Computed values

- Sr3AlO4F (space group I4/mcm, No. 140), Ca_Sr center (10-fold site), 1 out of 12: PET-OMat-S (machine-learned potential) substitution energy 0.2 eV
- InGa3PAs3 (space group Pmm2), Si substituting for Ga (next to 3 As and 1 P), 1 in 12: DFT-r2SCAN (remark: doubtful) substitution energy 1.8 eV